Calculated properties

gaseous AuCl(CO)⁻, doublet, anion of: carbonylchlorogold by ωB97X-D3(BJ) => energy of zero-point vibrations 0.192 eV
Zn and Hf co-doped wurtzite GaN (16.7% and 16.7% of cation sites, respectively), single-domain, fully relaxed Ga32Zn8Hf8N48 supercell, one special quasi-random structure by r²SCAN+rVV10 => clamped-ion term e33^(0) -0.90 C/m2, internal-strain contribution to the piezoelectric constant e33 2.51 C/m2, elastic constant C33 without internal-strain relaxation 407 GPa
fluorinated rutile SnO2(110) surface (4.7 terminal and 4.7 bridging F per nm²) after adsorption of 1.6 HF per nm², removal of one surface atom as H2O(g), 1.29 nm² surface cell by HSE06//r²SCAN+rVV10 (remark: not checked against measurements; an upper bound; sensitive to the slab's thickness) => ΔE_removal at the most favorable site found, with any ligands drawn from the surface 4.08 eV
low-density a-InGaZnO4 (ρ = 5.53 g/cm³), O atom (bonded to 1 Ga and 2 Zn; to 1 Ga and 3 Zn without the defect; 2.86 Å from the defect) at interstitial H (charge -1; as a hydroxyl; nearest metals Zn at 2.3 Å, Zn at 2.4 Å, Ga at 3.0 Å, In at 3.0 Å and Zn at 3.0 Å) by r2SCAN (remark: not checked against measurements; a learned potential made the glass; metals trap two of the electrons, and in HSE06 such forms are almost never as stable as charge +1; includes a lasting rearrangement of the glass; without the cell's charged background, about 0.2 eV higher per unit of positive charge; with the core hole its sign may differ) => O 1s binding energy shift in the initial-state approximation, relative to the O mean in the pristine film -0.31 eV, initial-state chemical shift of the O 1s XPS binding energy from the same atom's defect-free value 0.16 eV
AbbA BccB-stacked parallel InSe bilayer, biaxial strain of +2%, stacking sequence read from the bottom up, capital letters denote anions by rev-vdW-DF2 with spin-orbit coupling (remark: not checked against measurements) => difference in mean electrostatic potential at the atomic sites (upper layer minus lower) 1.7 mV
α-quartz silicon(IV) oxide, Fe atom occupying a Si lattice site, charge 0, spin 2, about C2 symmetry, nucleus: O with 1 Si at 1.62 Å and 1 Fe at 1.76 Å, 1.76 Å from the atom with the most spin, mean of 2 alike by DD-PBE0 on HSE06 geometries => ¹⁷O Fermi contact term -16.3 MHz, A_dip(¹⁷O) (A∥ = A_iso + 2A_dip) -3.92 MHz, nuclear quadrupole coupling constant of ¹⁷O -4.98 MHz, Voronoi spin population of the atom 0.081 electrons
the reaction Ta(NH)F4* → TaNF4* + H* on N-terminated ε-TaN(10-11) by harmonic transition-state theory on rev-vdW-DF2 (remark: this method missed its lab check on barriers) => log10(k_f/s⁻¹) at 200 °C 5.2, log10(k_f/s⁻¹) at 300 °C 6.7, log10(k_f/s⁻¹) at 400 °C 7.7, log10 k_b (s⁻¹ per site, unit coverages) at 300 °C -2.4
slab of Ge(111) whose top-layer atoms are each capped with one F, etch step (*Ge)2GeF2 + HF(g) → (*Ge)GeF3 + *GeH (HF breaking the Ge-Ge back bond; once the site has reacted with 1 F2), 1.25 nm² surface cell by r²SCAN+rVV10 (remark: an adsorbed atom starts beneath the surface; other bonds change too) => Ge-F distance at the transition state (a bond that the reaction forms) 2.17 Å, Ge-H distance at the transition state (a bond that the reaction forms) 2.33 Å, fluorine–hydrogen separation in the transition state for the bond that breaks 0.95 angstrom, TS bond distance of the Ge–Ge bond cleaved in the reaction 4.07 angstrom
*CH2N → *HCN + *H on the Al/Ni-terminated NiAl(110) facet by harmonic transition-state theory on rev-vdW-DF2 (remark: this method missed its lab check on barriers) => log10(k_f/s⁻¹) at 200 °C 1.2, log10(k_f/s⁻¹) at 300 °C 3.3, log10(k_f/s⁻¹) at 400 °C 4.8, log10 k_b (s⁻¹ per site, unit coverages) at 300 °C 5.8
an isolated pair of neutral Be and C atoms, lowest electronic state found, relative to the separate atoms by scalar-relativistic r²SCAN (remark: not checked against measurements) => energy relative to the separated atoms at R = 0.25 Å 424.7 eV, energy relative to the separated atoms at R = 0.3 Å 283.3 eV, energy relative to the separated atoms at R = 0.35 Å 195.5 eV, energy relative to the separated atoms at R = 0.4 Å 139.4 eV, energy relative to the separated atoms at R = 0.45 Å 102.5 eV, energy relative to the separated atoms at R = 0.5 Å 77.64 eV
Si(001)-2x1:H containing one C atom in the subsurface position right below the reaction site, reaction PH3(g) + H* → PH2* + H2(g) (exchange with a surface group; the two bonds swap partners) at a surface Si atom, 2.36 nm² surface cell by r²SCAN+rVV10 => r(P-Si), bond formed, in the product geometry 2.26 angstrom
short-circuited thin-film capacitor of (001)-oriented P4mm PbZr0.5Ti0.5O3 contacted by the NbO2 planes of two SrNbO3(001) electrodes, 17 cation planes thick, ending in PbO, ordered alloy, cubic perovskite SrNbO3 strained to fit the film, abrupt single-domain model by PBEsol with a finer k-mesh on r²SCAN+rVV10 geometries (remark: the same calculation in HSE06 missed its lab check; sensitive to spin; carriers spilled into the film in r2SCAN+rVV10, so barriers and fields reflect a pinned band edge, not the interface) => conduction-band offset from the electrode Fermi level (P away from the interface) 0.18 eV, Φ_n (P pointing toward the interface) -0.32 eV, hole Schottky barrier height with polarization pointing away from the interface 2.23 eV, hole SBH at the interface on the head side of the polarization vector 2.72 eV
a shorted capacitor of tetragonal (P4mm) BaTiO3 (001) between Ag(001) electrodes, 16 cation planes thick, ending in TiO2 below and BaO above, fcc Ag strained to fit the film, abrupt single-domain model, polarized toward the top interface by TASK on r²SCAN+rVV10 geometries (remark: the same calculation in HSE06 missed its lab check; carriers spilled into the film in r2SCAN+rVV10, so barriers and fields reflect a pinned band edge, not the interface) => conduction-band offset from the electrode Fermi level (P away from the interface) -0.06 eV, Φ_n (P pointing toward the interface) -0.08 eV, hole Schottky barrier height with polarization pointing away from the interface 2.68 eV, hole SBH at the interface on the head side of the polarization vector 2.70 eV
tetragonal niobium(IV) oxide (NbO2) [No. 88] by RPBE//rev-vdW-DF2 (remark: not checked against measurements) => harmonic formation enthalpy at 298 K relative to solid Nb and gaseous O2 at 1 bar -2.339 eV per atom
gaseous TeO2Br, name: bromodioxotellurium by B2GP-PLYP-D3(BJ)//ωB97X-D3(BJ) (remark: not checked against measurements) => IE_v 10.98 eV, adiabatic ionisation energy to the rearranged cation 9.48 eV, EA (vertical) 4.15 eV, adiabatic electron affinity EA_ad 4.50 eV, VDE of the anion 4.71 eV
In-Ga-Zn oxide (amorphous, 1:4:1 metal atomic ratio), O atom (neighbours Ga at 1.85 Å (which has 4 O), Ga at 1.91 Å (5 O), Ga at 2.05 Å (5 O); 2.34 Å from the defect) at an O vacancy (charge +2; the missing O was bonded to 1 In and 2 Ga; nearest metals Ga at 2.1 Å, Ga at 2.3 Å, Ga at 2.5 Å, In at 2.9 Å and Ga at 2.9 Å) by LAK ΔSCF on r²SCAN geometries (remark: not checked against measurements; a learned potential made the glass; without the cell's charged background, about 0.2 eV higher per unit of positive charge) => O 1s chemical shift in binding energy, referenced to the average of all O sites in the defect-free film 0.56 eV
the third transition state in the aqueous cleavage of the Zr-O bond of Zr(OH)3-OSi(OH)3 (a cluster model of a silicate of Zr) by HCl, 3 further explicit waters, etchant at 1 mol/L, its parts already together, a path on which the metal first binds the new group; at this point: Zr-O breaks by B3LYP-D4/C-PCM (remark: the vibrations don't confirm a saddle) => internuclear distance of the scissile Zr–O bond to the leaving group 3.391 angstrom, imaginary frequency (absolute value) 29 cm-1
In-Ga-Zn oxide (amorphous, 3:2:1 metal atomic ratio), O atom (bonded to 2 In and 1 Ga; 3.15 Å from the defect) at interstitial H (charge -1; as H on metal; nearest metals Zn at 1.8 Å, In at 1.9 Å, Ga at 2.9 Å, Zn at 3.1 Å and In at 3.1 Å) by LAK on r²SCAN geometries (remark: such values missed their lab check; a learned potential made the glass; usually not the lowest form at this charge) => C_Q (e²qQ/h) of ¹⁷O 5.53 MHz
the Mo2N (fcc metal with ordered N in half of its octahedral holes)(001) / fcc Cu(111) junction, listed from the bottom up, matched at 3:10 surface cells, strained by up to 1.5%, each crystal's close-packed rows turned from the last one's by 14° by r2SCAN (remark: an idealized interface) => interlayer spacing (between the lower Mo2N and the upper Cu) 2.33 Å, shortest N-Cu nearest-neighbor distance across the Cu-on-Mo2N interface 2.27 angstrom, shortest Mo-Cu nearest-neighbor distance across the Cu-on-Mo2N interface 2.59 angstrom
formation of the RuCl3⁺/OH⁻ ion pair in electron collisions with free RuCl3(OH) molecules by r²SCAN-D4//ωB97X-D3(BJ) (remark: not checked against measurements) => reaction threshold energy from thermochemistry at 0 K 10.28 eV
In-Ga-Zn oxide (amorphous, 1:2:1 metal atomic ratio), O atom (of a hydroxyl; neighbours Ga at 1.89 Å (which has 4 O), In at 2.31 Å (6 O); H at 1.003 Å; 1.0 Å from the defect) at interstitial H (charge -1; as a hydroxyl; nearest metals Ga at 2.3 Å, In at 2.5 Å, Ga at 2.6 Å, In at 2.8 Å and Ga at 2.9 Å) by HSE06 on r²SCAN geometries (remark: such values missed their lab check; a learned potential made the glass; it may ionize in a larger cell; metals trap two of the electrons, and in HSE06 such forms are almost never as stable as charge +1; includes a lasting rearrangement of the glass) => C_Q (e²qQ/h) of ¹⁷O 6.14 MHz, electric field gradient asymmetry parameter 0.36
In-Ga-Zn oxide (amorphous, 3:1:2 metal atomic ratio), Ga atom (with a share of the trapped electrons; neighbours O at 1.88, 1.89 and 1.94 Å; nearest metal Zn at 2.75 Å; 1.46 Å from the defect) at an O vacancy (charge 0; the missing O was bonded to 2 In, 1 Ga and 1 Zn; nearest metals Ga at 1.5 Å, In at 1.9 Å, Zn at 2.0 Å, In at 2.6 Å and Ga at 3.0 Å) by r2SCAN (remark: not checked against measurements; a learned potential made the glass; with the core hole its sign may differ) => Ga 1s binding energy shift in the initial-state approximation, relative to the Ga mean in the pristine film 0.30 eV, initial-state chemical shift of the Ga 1s XPS binding energy from the same atom's defect-free value 0.38 eV
wurtzite GaN with Zn on 16.7% of the cation sites and Ti on 16.7% of the cation sites, stress-free, one quasi-random Ga32Zn8Ti8N48 cell by r²SCAN+rVV10 => effective CN of Ga 3.9, average bond length l_av of Ga 1.944 angstrom, effective CN of Zn 3.9, average bond length l_av of Zn 2.022 angstrom, effective CN of Ti 3.9, average bond length l_av of Ti 1.925 angstrom
Cl atom loss from gaseous AlOCl2 to form AlOCl by r²SCAN-D4//ωB97X-D3(BJ) (remark: not checked against measurements) => bond dissociation energy at 0 K 3.37 eV